## tetragonal WO<sub>3</sub> [No. 130], (001)-plane biaxial strain: -2%
HSE results
highest phonon frequency at q = 0 for the cell used in the calculation: 1112 cm⁻¹
energy difference ΔE with respect to the unstrained lattice: 4.991 meV atom⁻¹
mean in-plane stress (negative in compression): -3.273 GPa

## orthorhombic CdPbSTe [No. 25]
HSE results
heat of formation: -0.48 eV per atom

## orthorhombic Ti<sub>3</sub>Cu [No. 71]
r²SCAN results
D(E) averaged from about 0.2 eV below to about 0.2 eV above E<sub>F</sub>: 1.539 states/eV per atom
average v<sub>F</sub>: 1.990 10⁵ m/s

## tetragonal Mg<sub>6</sub>AgZn [No. 139]
optB88-vdW results
D(E) averaged from about 0.2 eV below to about 0.2 eV above E<sub>F</sub>: 0.343 states/eV per atom